MS-PBEl gives LaNiNb2O7F [P4/mmm] a hole effective mass m$_h$* harmonically averaged over directions of 1.259 m0 and a maximum spin magnetic moment on a single atom of 1.754 μ_B.
PET-OMAD-S (machine-learned potential) gives wolframite-type GaTaO$_4$ [P2/c] a volume per atom of 11 Å^3/atom.